| formula | space group | theory | result |
|---|---|---|---|
| C<sub>4</sub>H<sub>8</sub>AgBF<sub>4</sub>S<sub>2</sub> | P-1 | r2SCAN+rVV10 | m<sub>h</sub>* (2° from a) 1.3 m_e; hole effective mass at 2° from the normal to the ac plane 39 m_e |
| C<sub>8</sub>H<sub>8</sub>N<sub>2</sub>O<sub>4</sub> | P-1 | r2SCAN+rVV10 | hole effective mass at 8° from the b axis 9.6 m_e; hole effective mass at 11° from the normal to the bc plane 22 m_e; effective mass of holes at 9° to the ab-plane normal 42 m_e |
| SrCuScS<sub>3</sub> | P2<sub>1</sub>/m | r²SCAN | b-axis hole mass m<sub>h</sub>,b 0.47 m_e; hole effective mass at 9° from [101] 4.5 m_e; hole effective mass at 5° from [10−1] 30 m_e |
| Cs3NbTeS3 | R3m | r2SCAN+rVV10 | hole effective mass in the ab plane 24 m_e; hole eff. mass (c direction) 19 m_e |
| Tl<sub>3</sub>SrMn<sub>2</sub>Cl<sub>9</sub> | P-3m1 | r2SCAN+U+rVV10 | hole effective mass in the ab plane 5.6 m_e |
| Ag1 Ga1 Mo2 O8 | P-3m1 | r²SCAN | hole eff. mass (c direction) 9.8 m_e |
| C<sub>6</sub>H<sub>4</sub>CuN<sub>5</sub> | P-1 | r2SCAN+rVV10 | hole effective mass at 25° from the normal to the bc plane 4.5 m_e; hole effective mass at 7° from [1−11] 9.4 m_e |
| C16H28Cl2N4PdS2 | P-1 | r2SCAN+rVV10 | hole effective mass at 11° from the normal to the ac plane 6.5 m_e; m<sub>h</sub>* (10° from a) 9.2 m_e |
| C<sub>10</sub>H<sub>11</sub>Cl<sub>4</sub>CuN<sub>3</sub> | P-1 | r2SCAN+rVV10 | hole effective mass at 3° from [110] 12 m_e |
| NaAu<sub>2</sub>PSe<sub>4</sub> | I222 | r2SCAN+rVV10 | b-axis hole mass m<sub>h</sub>,b 0.39 m_e; hole eff. mass (c direction) 0.52 m_e; m<sub>h</sub>* (∥ a) 1.9 m_e |
| Rb3NaCu2P2 | Pm | r2SCAN+rVV10 | effective mass of holes at 4° to the ab-plane normal 2.6 m_e; b-axis hole mass m<sub>h</sub>,b 2.7 m_e; m<sub>h</sub>* (4° from a) 9.4 m_e |
| langasite-type La<sub>3</sub>Zn<sub>3</sub>Ge<sub>2</sub>SbO<sub>14</sub> | - | r²SCAN | hole effective mass in the ab plane 8.8 m_e; hole eff. mass (c direction) 3.4 m_e |
| C<sub>9</sub>H<sub>10</sub>N<sub>2</sub> | P2<sub>1</sub> | r2SCAN+rVV10 | hole eff. mass (c direction) 2.1 m_e; b-axis hole mass m<sub>h</sub>,b 3.3 m_e |
| PrY<sub>3</sub>S<sub>6</sub> | P2<sub>1</sub>/m | r²SCAN | m<sub>h</sub>* (32° from c) 0.37 m_e; b-axis hole mass m<sub>h</sub>,b 1.4 m_e; hole effective mass at 32° from the normal to the bc plane 2.0 m_e |
| Ga<sub>4</sub>GeSb<sub>2</sub>Te | I-42m | r2SCAN+rVV10 | hole effective mass in the ab plane 0.28 m_e; hole eff. mass (c direction) 0.31 m_e |
| CsCu(SO<sub>4</sub>)<sub>2</sub> | P-1 | r²SCAN | hole effective mass at 4° from the b axis 4.3 m_e; hole effective mass at 5° from the normal to the bc plane 10 m_e |
| Cs<sub>2</sub>LiTiF<sub>6</sub> | C2/m | r2SCAN+U | m<sub>h</sub>* (3° from c) 46 m_e |
| K<sub>2</sub>CaCdAs<sub>2</sub> | P-4m2 | r2SCAN+rVV10 | hole effective mass in the ab plane 0.76 m_e; hole eff. mass (c direction) 30 m_e |
| C<sub>13</sub>H<sub>14</sub>Br<sub>2</sub> | P-1 | r2SCAN+rVV10 | hole effective mass at 8° from [01−1] 2.5 m_e; hole effective mass at 8° from the normal to the bc plane 12 m_e |
| Ca<sub>2</sub>GeS<sub>4</sub> | Fddd | r2SCAN+rVV10 | m<sub>h</sub>* (∥ a) 0.60 m_e; hole eff. mass (c direction) 1.5 m_e; b-axis hole mass m<sub>h</sub>,b 2.4 m_e |
| Li3TlRh2O6 | C2/m | r²SCAN | m<sub>h</sub>* (2° from a) 2.7 m_e; b-axis hole mass m<sub>h</sub>,b 3.1 m_e; effective mass of holes at 2° to the ab-plane normal 9.9 m_e |
| C<sub>16</sub>H<sub>20</sub>ClNO<sub>2</sub> | P-1 | r2SCAN+rVV10 | m<sub>h</sub>* (2° from a) 4.7 m_e; effective mass of holes at 19° to the ab-plane normal 38 m_e |
| LiCSO3F3 | P21/c | r2SCAN+rVV10 | hole eff. mass (c direction) 6.9 m_e; b-axis hole mass m<sub>h</sub>,b 40 m_e |
| SrMnS<sub>2</sub> | P2<sub>1</sub>/c | r²SCAN | b-axis hole mass m<sub>h</sub>,b 0.87 m_e; effective mass of holes at 7° to the ab-plane normal 4.3 m_e; m<sub>h</sub>* (7° from a) 22 m_e |